crystal & space group & theory & remark & surface energy per unit area [J m⁻²] \\
\hline
(3 1 1) Sr$_2$RhCd surface & Fm$\bar{3}$m & r²SCAN & perhaps lowered by a distortion & 0.38 \\